Computed values

reaction Mo((CH3)3CN)2(N(CH3)2)2* → Mo(CH3C(CH2)(CH3)N)((CH3)3CN)(N(CH3)2)2* + H* on Mo(110) precovered with 2.3 (CH3)3CN per nm², in-plane cell area 1.75 nm² by rev-vdW-DF2 (remark: this method missed its lab check on clean surfaces' barriers) → activation barrier from the adsorbed reactant 0.72 eV
vacancy-compensated Zn-doped Pca2₁ Hf0.5Zr0.5O2, Zn on 3.12% of cation sites and vacancies on 1.56% of O sites, film orientation (111), biaxial strain +2%, one Zr16Hf15ZnO63 SQS, switching path: uniform, polar ↔ spacer layer swap by HSE06 on r²SCAN+rVV10 geometries (remark: not checked against measurements; may be too low, as this method's own top may lie elsewhere; another path to the same state is lower) → switching barrier 29.9 meV per formula unit
rutile TiO2 (P42/mnm), Re on Ti's site, charge 0, spin 3/2, about D2h symmetry, nucleus: Ti with 6 O at 1.93 to 1.99 Å, 3.57 Å from the atom with the most spin, mean of 4 alike by HSE06 (remark: hardly checked against measurements for such a metal; the orbital term is left out, and may be large) → axial ⁴⁷Ti hyperfine coupling b (A∥ = a + 2b) -0.23 MHz
MgO (Fm-3m), Pd on Mg's site, net spin 1 μB at charge -1 and 0 μB at charge -2 by r²SCAN → mass-weighted displacement ΔQ between the charge states (-1/-2) 3.55 amu^½ Å, largest displacement of an atom between the charge states (-1/-2) 0.30 Å
β-Si3N4(0001) with 6.0 F per nm² and 6.0 NH per nm², one impact of a neutral 25 eV Ar atom, normal incidence at 0 K, aimed 0.1 Å off the highest Si, the path missing an F 1.1 Å above the top by 0.93 Å and an Si 0.1 Å below the top by 0.10 Å, z measured downward from the host's highest atom, negative above it by r²SCAN molecular dynamics (remark: one trajectory, not a mean) → kinetic energy of the slab (at 42.8 fs) 8.08 eV, kinetic energy of the slab (at 66.8 fs) 7.07 eV, kinetic energy of the slab (at 84.8 fs) 7.10 eV, kinetic energy of the slab (at 101.3 fs) 7.67 eV, kinetic energy of the slab (at 117.8 fs) 8.48 eV, kinetic energy of the slab (at 134.3 fs) 9.58 eV
amorphous Ga2O3, Ga atom (with a share of the trapped electrons; neighbours O at 1.90, 1.96 and 1.97 Å; nearest metal Ga at 2.73 Å; 1.25 Å from the defect) at an O vacancy (charge 0; the missing O was bonded to 4 Ga; nearest metals Ga at 1.2 Å, Ga at 1.7 Å, Ga at 2.2 Å, Ga at 2.5 Å and Ga at 3.5 Å) by HSE06 on r²SCAN geometries (remark: such values missed their lab check; a learned potential made the glass) → quadrupole coupling C_Q of ⁷¹Ga -17.7 MHz, field-gradient asymmetry η 0.70
α-quartz SiO2 (P3221), sulfur–zirconium complex (SO–ZrSi), spin magnetic moments of 1 and 0 μB in charge states +3 and +2, respectively, metastable in charge state +3 by HSE06 (remark: it has rearranged away from the named sites; an unsure charge correction; such values missed their lab check) → emission width at 0 K (electron capture at charge +3) 0.66 eV
ordered Hf0.5Zr0.5O2 (Pc), rhodium-for-hafnium substitution (RhHf), polar orthorhombic phase, Hf and Zr in alternate (001) planes, charge -2, spin 1/2, about C1 symmetry, nucleus: O with 2 Zr at 2.05 to 2.17 Å and 1 Hf at 2.09 Å, 2.64 Å from the atom with the most spin by PBEsol on HSE06 geometries (remark: the sign means little, as η is near 1) → quadrupole coupling eQVzz/h of ¹⁷O 1.24 MHz
clean (110) surface of tantalum, surface Ta atom (bonded to 10 Ta, and to O and C of the adsorbate; 0.1 Å above the adsorbate-free surface's top heavy atom) beside intact adsorbed acetylacetone (enol), adsorbed at an areal density of 0.81/nm² by r²SCAN+rVV10 → shortest bond length Ta-Ta 2.82 Å, longest bond length Ta-Ta 3.37 Å, bond length Ta-O (to the adsorbate) 2.26 Å, bond length Ta-C (to the adsorbate) 2.30 Å
the gas-phase abstraction WOF4 + GeH3 → WOF3 + GeH3F by CCSD(T)//ωB97X-D3(BJ) (remark: the same calculation in ωB97M-V missed its lab check on transition metals' reaction enthalpies; strong spin-orbit coupling is left out) → reaction enthalpy at 298 K 10.1 kJ/mol
isolated zinc atom adsorbed on pristine monoclinic HfO2(-111) by transition-state theory on PBEsol with r²SCAN+rVV10's prefactor (remark: the same calculation in r2SCAN+rVV10 missed its lab check on barriers) → rate per path of hopping in the second easiest direction (25 °C) 5.9e+08 s⁻¹, rate per path of hopping in the second easiest direction (100 °C) 4.9e+09 s⁻¹, rate per path of hopping in the second easiest direction (250 °C) 5.7e+10 s⁻¹, rate per path of hopping in the second easiest direction (400 °C) 2.2e+11 s⁻¹
crystalline silicon (Fd-3m) doped to 1.5×10²¹ cm⁻³ with substitutional beryllium (3.12 atomic percent), neutral dopants arranged periodically, fixed undoped r2SCAN cell, without spin-orbit interaction by LAK on r²SCAN geometries (remark: not checked against measurements; the band is ill-defined at some k-points) → band velocity relative to the undoped band's (corrected for the array's band folding, at the Fermi surface) 0.98, spectral weight kept by the unfolded band (at the Fermi surface) 72 %, share of the band on Be (at the Fermi surface) 6.6 %, share of the band on the replaced atom before doping (at the Fermi surface) 3.1 %
H-terminated Ge(100)-(2×1) (one H per dimer atom), etch step (*Ge)2(*GeH)GeH + H2O(g) + H2O(g) → (*Ge)2GeH(OH) + *GeH2 + H2O(g) (H2O breaking the Ge-Ge dimer bond, with a second H2O as the proton's relay), simulation cell of 1.28 nm² by rev-vdW-DF2//r²SCAN+rVV10 (remark: not checked against measurements) → co-adsorption energy of both molecules before reaction (negative if bound) -0.60 eV
F_O in amorphous In-Ga-Zn-O (In:Ga:Zn = 2:1:3), O site, d(Zn–O) = 1.88, 1.92 Å and d(In–O) = 2.04 Å in the defect-free cell by HISS (remark: a learned potential made the glass; not checked against measurements; one site in one model; includes a lasting rearrangement of the glass) → Fermi level, counted upwards from the conduction band minimum, at which the ion takes two electrons and parts into a neutral O vacancy and a distant ion (charge +1) 0.49 eV
In-Ga-Zn oxide (amorphous, 5:1:6 metal atomic ratio), In atom (neighbours O at 2.11, 2.16, 2.18, 2.18 and 2.37 Å; H at 1.83 Å; nearest metal Zn at 3.09 Å; 1.83 Å from the defect) at interstitial H (charge -1; as H on metal; nearest metals In at 1.8 Å, Ga at 2.2 Å, Zn at 2.6 Å, Zn at 2.7 Å and Ga at 2.9 Å) by r²SCAN ΔSCF (remark: not checked against measurements; a learned potential made the glass; usually not the lowest form at this charge; without the cell's charged background, about 0.2 eV higher per unit of positive charge) → core-level In 3d binding-energy shift (relative to its element's mean in the defect-free film) -0.16 eV
non-crystalline Zr2Al2O7, one Ar atom, at one cell's bottleneck, in a ring of 6 Zr and 6 O atoms, centred 1.05 Å from the nearest atom of the undisturbed glass, closest contact Ar to O 2.49 Å by r²SCAN+rVV10 (remark: not checked against measurements; a learned potential made the glass; bonds of the glass change; one of the path's saddles is unconfirmed, so the barrier may be too low; a lower path may be missing) → barrier to permeation (highest point of the easiest path through the glass, relative to the free gas) 6.93 eV, barrier to diffusion (highest point of the easiest path through the glass, relative to the lowest site) 4.78 eV, zero-point correction to the barrier to permeation 0.04 eV
wurtzite ZnO (P63mc), Rh on Zn's site, charge +2, spin 1/2, about Cs symmetry, nucleus: Zn with 4 O at 1.94 to 2.06 Å, 3.42 Å from the atom with the most spin, mean of 2 alike by HSE06 → quadrupole coupling eQVzz/h of ⁶⁷Zn 21.9 MHz, field-gradient asymmetry η 0.08, net spin on the atom (in its Voronoi cell) 0.004 electrons, net s spin on the atom (in its PAW sphere) 0.001 electrons, net p spin on the atom (in its PAW sphere) 0.002 electrons, net d spin on the atom (in its PAW sphere) 0.003 electrons
Si on Hf's site near the interface of monoclinic HfO2(001) on amorphous SiO2, 1.3 Å into monoclinic HfO2 from interface 1, site bonded to 7 O by r²SCAN (remark: one site in one model; involves a charge at which the stack's own anions bond to each other; the same calculation in HSE06 missed its lab check) → effective correlation energy U (charge +1) 0.02 eV
atomic Cu adsorbed on Al-terminated θ-CuAl2(001) precovered with 6.2 C2H5 per nm², in-plane cell area 1.46 nm² by rev-vdW-DF2 (remark: the surface itself rearranges; the layer rearranges into a lower form than its reference; an adsorbed atom has sunk below the surface) → net Bader charge on the adsorbate -1.65 e, work function change on adsorption -0.07 eV, highest harmonic wavenumber of the adsorbate 212 cm-1
gas-phase ZrCl3[N(Si(CH3)3)2] → ZrCl3 + N(Si(CH3)3)2, hmds: bis(trimethylsilyl)amido by r²SCAN-D4//ωB97X-D3(BJ) (remark: not checked against measurements) → bond dissociation energy at 0 K 4.43 eV
non-crystalline Nb2O5, reaction Nb-O + HF → Nb-F + H-O of one molecule with one Nb-O bond, attack at the Nb of one NbO5 unit, 1.88 Å bond picked for low final-state energy, leaving O shared by 2 Nb with a bridging angle of 99° by r²SCAN+rVV10 (remark: this method missed its lab check on reaction energies; a learned potential made the glass; other bonds change too; the search is unsure in glasses with a metal; the molecule splits at another bond first; the attacked bond doesn't fully break) → reaction energy (from the free gas and the empty glass, negative if favourable) -1.71 eV
amorphous indium-zinc oxide (1:2 In:Zn), O atom (neighbours Zn at 1.97 Å (which has 4 O), Zn at 2.07 Å (5 O), In at 2.08 Å (5 O), In at 2.29 Å (5 O); 2.93 Å from the defect) at an O vacancy (charge 0; the missing O was bonded to 1 In and 3 Zn; nearest metals Zn at 1.7 Å, Zn at 1.8 Å, In at 2.2 Å, Zn at 2.7 Å and In at 3.0 Å) by LAK on r²SCAN geometries (remark: such values missed their lab check; a learned potential made the glass; it may ionize in a larger cell; includes a lasting rearrangement of the glass) → quadrupole coupling C_Q of ¹⁷O -3.39 MHz, field-gradient asymmetry η 0.68
interstitial C at the Si-terminated CoSi2(111)/N-terminated WC-type TaN(0001) coincidence interface, 1 solute per 0.86 nm², 7:12 surface unit cell match, twist angle 10.9°, TaN strain -2.2% and -2.2% by GGA-PBEsol (remark: not checked against measurements; an idealized interface, with no sites tried inside the TaN; it's nearly two separate defects in one place; a lower structure may exist; the clean interface may be only metastable) → segregation energy from its most stable form, which pushes one Co off its site into an interstice, in bulk CoSi2 (negative if bound) (most stable site) -2.25 eV
gaseous GaCl2(hfac), name: dichloro(hexafluoroacetylacetonato)gallium by ωB97X-D3(BJ) → Hirshfeld charge on the Ga atom 0.52 e, Hirshfeld charge on each Cl atom -0.21 e, Hirshfeld charge on the hexafluoroacetylacetonato ligand -0.10 e
wurtzite AlN(0001) capacitor with short-circuited Pt(111) electrodes, 8 cation planes thick, fcc Pt strained to fit the film, abrupt single-domain model, with 1 N added for each outermost cation at its top interface, polarized away from the top interface by r²SCAN+rVV10 (remark: not checked against measurements; an electrode reconstructed) → out-of-plane polarization in the film's middle as a share of the bulk's 99 %
amorphous In-Zn oxide (In:Zn = 5:1), O atom (bonded to 3 In; 3.07 Å from the defect) at an O vacancy holding one H (charge -1; as H on metal; the missing O was bonded to 4 In; nearest metals In at 2.0 Å, In at 2.2 Å, In at 2.3 Å, In at 2.4 Å and Zn at 3.3 Å) by HSE06 on r²SCAN geometries (remark: such values missed their lab check; a learned potential made the glass; it may ionize in a larger cell; metals trap two of the electrons, and in HSE06 such forms are almost never as stable as charge +1) → quadrupole coupling C_Q of ¹⁷O 4.95 MHz
In-Ga-Zn oxide (amorphous, 10:1:1 metal atomic ratio), Ga atom (bonded to 5 O; 3.20 Å from the defect) at an O vacancy (charge 0; the missing O was bonded to 2 Ga and 1 Zn; nearest metals Ga at 1.5 Å, Ga at 1.7 Å, Zn at 2.1 Å, Ga at 3.2 Å and In at 3.5 Å) by r²SCAN (remark: such values missed their lab check; a learned potential made the glass; it may ionize in a larger cell) → quadrupole coupling C_Q of ⁷¹Ga 22.7 MHz, field-gradient asymmetry η 0.29
CoSi2 (Fm-3m), fluorite phase, (110)[1-10] shear deformation with the remaining strain components free to relax by r²SCAN (remark: past the first instability in r2SCAN) → volume change (at 21% shear strain) 1.2 %, volume change (at 24.5% shear strain) 1.6 %, volume change (at 28% shear strain) 2.1 %, volume change (at 31.5% shear strain) 2.7 %, volume change (at 35% shear strain) 3.3 %, volume change (at 38.5% shear strain) 4.1 %
CH3CH(CH3)OH* → CH3CH(CH3)O* + H* on Ru(0001) precovered with 9.8 CO/nm², in-plane cell area 1.02 nm² by rev-vdW-DF2 (remark: the barrier may be too high, as the path starts above the reactants' lowest state) → O-H distance in the transition state (breaking bond) 1.40 Å, magnitude of the transition state's imaginary frequency (rigid slab) 792 cm-1, net Bader charge on the adsorbate in the transition state -0.09 e, zero-point correction to the forward barrier -0.20 eV
wurtzite Al0.67Sc0.33N(0001) capacitor with short-circuited Mo(110) electrodes, 8 cation planes thick, ordered alloy with zigzag chains of the rarer cation, bcc Mo strained to fit the film, single domain, with Ti in place of the metal of the electrode's first plane at its top interface, at the bottom electrode by RPBE on r²SCAN+rVV10 geometries (remark: the same calculation in r2SCAN+rVV10 missed its lab check; an interface reacted; includes any change in the interface's bonding) → change in the electron barrier on polarization switching (pointing away from the electrode minus toward it) -0.40 eV
wurtzite GaN (P63mc), Li on Ga's site, charge -2, C3v symmetry, local vibrational mode: the 3rd highest of 7, 2-fold degenerate, in a phonon gap by PBEsol at r²SCAN's lattice (remark: its lab check passed, but had no case like this) → harmonic wavenumber 506 cm-1
adsorbed AlHI on the Al-terminated ZrAl3(110) slab in the D0₂₃ structure by rev-vdW-DF2 → shortest bond from adsorbate Al to surface Al 2.66 Å, shortest bond from adsorbate Al to surface Zr 2.74 Å, shortest bond from adsorbate H to surface Al 1.79 Å, Al-H bond length within the adsorbate 1.77 Å, Al-I bond length within the adsorbate 2.53 Å